With r²SCAN+rVV10, we obtain for LaY3Rh3PtSbTe3(001) surface (Amm2) (remark: may be polar) a surface energy σ of 1.14 J m-2.